r²SCAN gives Pt<sub>4</sub>Sr<sub>2</sub>Si<sub>3</sub> (I-4m2) (ε<sub>biax</sub> = -3% in the (100) plane, all other strains zero) a DOS within ~0.2 eV of E<sub>F</sub> of 0.544 states/eV per atom, a strain energy per atom of 32.36 meV per atom and a mean in-plane stress (negative in compression) of -9.470 GPa.